Calculated properties

GaSc2Al2N5 in C2 was studied in optPBE-vdW, where its ΔEf equals -1.39 eV atom⁻¹.
CsRb2KH4 in Cmmm was studied in HSE, where its ΔEf equals -0.18 eV atom⁻¹.
Within MACE-MPA-0 (machine-learned potential), Co4Pt5 in I4/mmm is found to have a ΔEf of -0.08 eV atom⁻¹.
BeHgS2 in Pmc2_1 was studied in optPBE-vdW, where its ΔEf equals -0.64 eV atom⁻¹.
Within SCAN, Nb2VB4 in Immm (remark: doubtful: it includes the strain energy of another functional's geometry) is found to have a ΔEf of -0.74 eV atom⁻¹.
Cd3Se2Te in C222 was studied in GGA-PBEsol, where its ΔEf equals -0.50 eV atom⁻¹.
Ba4O3 in P-43m was studied in LDA, where its ΔEf equals -2.40 eV atom⁻¹.
Within r2SCAN+D3(BJ)-ATM, KAlGeO4 in I-4 is found to have a ΔEf of -2.46 eV atom⁻¹.
TaZr2TiN4 in Pmm2 was studied in r²SCAN, where its ΔEf equals -1.69 eV atom⁻¹.
Hf3ZrCN3 in Pmmm was studied in HSE (remark: doubtful: it includes the strain energy of another functional's geometry), where its ΔEf equals -1.75 eV atom⁻¹.
Within TM, Ag2CdGeS2Te2 in C2 is found to have a ΔEf of -0.18 eV atom⁻¹.
Within PET-OMat-S (machine-learned potential), PbSn4SeTe4 in I4mm is found to have a ΔEf of -0.33 eV atom⁻¹.
GaAlP2 in P-4m2 was studied in r²SCAN, where its ΔEf equals -0.63 eV atom⁻¹.
Within r²SCAN, Pb2SnSSe2 in P-3m1 is found to have a ΔEf of -0.59 eV atom⁻¹.
Within MACE-MPA-0 (machine-learned potential), LiSr2AgAs2 in P-6m2 is found to have a ΔEf of -0.91 eV atom⁻¹.
Within r²SCAN, Ru2GaAl in P4/mmm is found to have a ΔEf of -0.53 eV atom⁻¹.
Within MACE-MPA-0 (machine-learned potential), Ti2Pd3 in C2/m is found to have a ΔEf of -0.58 eV atom⁻¹.
Within MS0, CaGeP2 in I-42d is found to have a ΔEf of -0.60 eV atom⁻¹.
LaY2LuO6 in P3m1 was studied in r2SCAN+D3(BJ), where its ΔEf equals -3.80 eV atom⁻¹.
Within GGA-PBEsol, La2SbTe in R3m is found to have a ΔEf of -1.39 eV atom⁻¹.
Ta3NbVN5 in P3m1 was studied in r2SCAN+SOC, where its ΔEf equals -1.30 eV atom⁻¹.
Within r²SCAN, Ga2Al3Sb5 in R3m is found to have a ΔEf of -0.25 eV atom⁻¹.
Within AM05, TaWCo4 in Cmmm (remark: doubtful: it includes the strain energy of another functional's geometry) is found to have a ΔEf of 0.00 eV atom⁻¹.
Within rVV10, Cu3Au-type CrPt3 is found to have a ΔEf of -0.21 eV atom⁻¹.
Within HSE, PbSiO4 in C2221 (remark: doubtful: it includes the strain energy of another functional's geometry) is found to have a ΔEf of -1.69 eV atom⁻¹.
Within HSE, Rb2CdF2I2 in I4/mmm is found to have a ΔEf of -1.95 eV atom⁻¹.
Within SevenNet-l3i5 (machine-learned potential), BaAgAsSe3 in P2_1/m is found to have a ΔEf of -0.74 eV atom⁻¹.
Within RPA@r2SCAN, HfTiVN3 in Imm2 (remark: doubtful: it includes the strain energy of another functional's geometry) is found to have a ΔEf of -1.52 eV atom⁻¹.
Within PET-OMat-S (machine-learned potential), inverse perovskite Ti3InN is found to have a ΔEf of -0.89 eV atom⁻¹.
La6In2NO in Fm-3m was studied in LDA, where its ΔEf equals -1.32 eV atom⁻¹.
ε-tantalum nitride in P-62m was studied in GGA-PBEsol, where its ΔEf equals -1.34 eV atom⁻¹. In the lab, TaN (phase not stated) shows a formation enthalpy of -243.3 kJ/mol (298 K).
Li5PO in P4/mmm was studied in MS0, where its ΔEf equals -1.14 eV atom⁻¹.